Simulation summary

With DFT (PBEsol), we obtain for Al6GaP3As4 [R3m] a mean electron mass of 0.34 electron masses.
Calculations on BaCuPF [#129] with hybrid DFT (HSE06) yield a bulk modulus of 63 GPa.
Calculations on TaInS2 [#187] (+2.4% uniaxial strain along [0001]) with DFT (PBEsol) yield a resistivity from phonons at 300 K (along c) of 44.98 μΩ cm and an electrons' mean free path at 300 K of 6.941 nm.
Calculations on FeSc3N [#221] with DFT (r2SCAN) yield a density of 4.033 g/cm³, a mean distance to the nearest neighbour of 2.374 Å, a lattice constant a of 4.385 Å and a mean distance from the Fe site to its 12 nearest neighbours of 3.100 Å.
With DFT (r2SCAN), we obtain for MgAl2TiO6 [#146] (-1.2% uniaxial strain along [0001]) a lowest optical phonon at the zone centre (negative if imaginary) of 254.5 cm⁻¹.
With DFT (r2SCAN), we obtain for ScP2 [#191] a calculated band gap of 0.00 eV.
Calculations on K3NbO4 [#44] with hybrid DFT (HSE06) yield a calculated smallest direct gap of 4.243 eV.
Calculations on MgWO4 [Cmcm] with PET-OMAD-S (machine-learned potential) yield a lowest optical phonon at the zone centre (negative if imaginary) of 80.82 cm⁻¹, a mean lattice thermal conductivity at 300 K of 6.747 W/(m K) and a mean lattice thermal conductivity at 300 K with a single isotope of each element of 6.809 W/(m K).
Calculations on Ti2MoSi [P42/mmc] with PET-OMAD-S (machine-learned potential) yield a volume of 14.6 Å³ per atom.
Calculations on CdZn2HgSeTe3 [#8] (-1% biaxial strain in the (001) plane) with hybrid DFT (HSE06) (remark: without LO-TO splitting) yield a top optical phonon of 183 cm⁻¹.
With TM, we obtain for YAgAuIn [#119] a density of states within about 0.4 eV of the Fermi level of 0.363 states/eV per atom and an energy of mixing from YAg2In and YAu2In in the Fm-3m structure of -11.41 meV/atom.
Calculations on Ta3NbTe8 [#166] with vdW-DF-cx yield a volume of 26.6 Å³ per atom.
Calculations on KTlS [#11] with hybrid DFT (HSE06) yield a lattice constant a of 6.169 Å, a lattice constant b of 4.572 Å, a lattice constant c of 7.559 Å, a density of 4.696 g/cm³, a mean distance to the nearest neighbour of 2.915 Å and a β of the conventional cell of 113.9 °.
Calculations on CsHF [#12] with PET-OMAD-S (machine-learned potential) yield a volume of 22.5 Å³ per atom.
Calculations on Pt4NbV3 [#139] with SevenNet-0 (machine-learned potential) yield a volume of 15.1 Å³ per atom.
With MACE-MPA-0 (machine-learned potential), we obtain for MnNi2Zn4 [#166] a volume of 13.4 Å³ per atom.
Calculations on MoAs [P-6m2] (-3% uniaxial strain along [0001]) with optB86b-vdW yield a density of states within about 0.2 eV of the Fermi level of 0.526 states/eV per atom, a mean Fermi velocity of 4.820 10⁵ m/s, a Drude plasma energy (mean over directions) of 4.782 eV, a Drude plasma energy (in the basal plane) of 4.592 eV, a Drude plasma energy (along c) of 5.139 eV and a resistivity times mean free path, ρλ (mean over directions) of 12.12 10⁻¹⁶ Ω m².
Calculations on sodium tetrafluoroaurate [#12] with DFT (r2SCAN) yield a highest zone-centre vibration of the computed cell of 591.6 cm⁻¹.
Calculations on Sc3Ir2In3 [#189] with DFT (LDA) yield a density of states within about 0.2 eV of the Fermi level of 0.596 states/eV per atom.
In the lab, unstrained Si (cubic, Fd-3m) shows a thermal conductivity of 1.56 W/(cm K). In the lab, unstrained Si (diamond cubic, Fd-3m) shows a thermal conductivity of 150 W/(m K) (300 K). In the lab, unstrained Si (fcc, Fd-3m) shows a thermal conductivity of 148 W/(m K) (298 K). With PET-OMAD-S (machine-learned potential), we obtain for hexagonal diamond Si [P63/mmc] (+1.5% biaxial strain in the (10-10) plane) a mean lattice thermal conductivity at 300 K of 89.33 W/(m K), a lattice thermal conductivity across the c axis at 300 K of 91.48 W/(m K), a lattice thermal conductivity along the c axis at 300 K of 85.01 W/(m K) and a mean lattice thermal conductivity at 300 K with a single isotope of each element of 93.67 W/(m K).
Calculations on Bi3AsSe6 [R3m] (-1% biaxial strain in the (0001) plane) with HSE06+D3(BJ) yield a calculated band gap of 0.62 eV.
With DFT (PBEsol), we obtain for Ag2ZnGeS3Se [#8] an energy of formation of -0.34 eV per atom.
Calculations on RbLiWO4 [I-4] with hybrid DFT (HSE06) yield a density of 4.191 g/cm³, a mean distance to the nearest neighbour of 1.972 Å, a lattice constant a of 5.798 Å, a lattice constant c of 8.021 Å and a mean distance from the Rb site to its 12 nearest neighbours of 3.278 Å.
With HISS, we obtain for TiHfGaAl [#47] a density of states within about 0.2 eV of the Fermi level of 0.427 states/eV per atom, a mean Fermi velocity of 5.920 10⁵ m/s, a shear modulus (Hill average) of 85.13 GPa, a Young's modulus (Hill average) of 207.6 GPa, a Poisson's ratio (Hill average) of 0.219 and a longitudinal speed of sound in a polycrystal of 5.498 km/s.
Calculations on HgP2 [#194] (at 4 GPa) with rVV10 (remark: without LO-TO splitting) yield a top optical phonon of 508 cm⁻¹.
With M08-HX, we obtain for ScAlN2 [P4/nmm] (at 1.5 GPa) a calculated smallest direct gap of 3.967 eV.
With DFT (PBEsol), we obtain for FeGa [#221] a net moment of 0.34 μB per atom.
With r2SCAN+SOC, we obtain for InGaAsSb [P3m1] a density of states within about 0.2 eV of the Fermi level of 0.060 states/eV per atom.
In experiments on MgZn5 (phase not stated), the resistivity is 23.697 μΩ cm (polycrystal, 313 K, electrical conductivity, deformed sample). Calculations on MgZn5 [R32] with DFT (r2SCAN) yield a resistivity from phonons at 300 K (in the basal plane) of 13.55 μΩ cm, a resistivity from phonons at 300 K (along c) of 7.450 μΩ cm, an electron-phonon coupling constant λ of 0.483 and an electrons' mean free path at 300 K of 11.29 nm.
Calculations on Sr2Ca2P2S [I4/mmm] with DFT (PBEsol) yield an energy of formation of -1.22 eV per atom.
Calculations on RuPdAlGa [#47] with DFT (PBEsol) yield a density of states within about 0.2 eV of the Fermi level of 0.295 states/eV per atom, a mean Fermi velocity of 5.599 10⁵ m/s, a shear modulus (Hill average) of 87.02 GPa, a Young's modulus (Hill average) of 228.1 GPa, a Drude plasma energy (mean over directions) of 4.894 eV and a resistivity times mean free path, ρλ (mean over directions) of 15.93 10⁻¹⁶ Ω m².
Calculations on Ga3BP4 [R3m] (-1% uniaxial strain along [0001]) with BEEF-vdW yield an energy relative to the unstrained cell of 1.132 meV/atom and a uniaxial stress, positive in tension of -1.929 GPa.